DFT results

crystal & symmetry & system & method & remark & ⁶⁷Zn isotropic hyperfine interaction A$_{iso}$ [MHz] & b(⁶⁷Zn) (hyperfine convention A∥ = a + 2b) [MHz] \\
\hline
wurtzite zinc oxide & - & $\mathrm{C_{O}}$, charge +1, spin 3/2, about C3v symmetry, nucleus: Zn with 4 O at 1.96 to 1.98 Å, 3.8 Å from the atom with the most spin, mean of 3 alike & PBEsol on HSE06 geometries & this charge is never the stable one; the isotropic part lacks core polarization & -0.87 & 0.07 \\
InGaZnO4 & P2/m & Zn on Ga's site next to Zn on Ga's site, Ga and Zn ordered in rows, charge +1, spin 3/2, about Cs symmetry, nucleus: Zn with 4 O at 1.95 to 2.00 Å, part of the defect, 2.52 Å from the atom with the most spin & PBEsol on HSE06 geometries & a mean over unlike nuclei or directions; the isotropic part lacks core polarization & -6.06 & 1.40 \\
silicon-I & - & $\mathrm{H_{i}}$-$\mathrm{Zn_{Si}}$ associate, charge 0, spin 1/2, about C1 symmetry, nucleus: Zn with 1 H at 1.75 Å and 3 Si at 2.33 to 2.39 Å, part of the defect, 2.39 Å from the atom with the most spin & r2SCAN on HSE06 geometries & probably depends on the cell's size; the isotropic part lacks core polarization & -15.1 & 8.78 \\